tetragonal Pd$_5$ZnAl$_2$ (#139)
functional: DFT (r2SCAN)
cell volume per atom: 14 Å^3/atom

tetragonal YCoPdSi$_2$ (#119)
functional: DFT (r2SCAN)
cell volume per atom: 16 Å^3/atom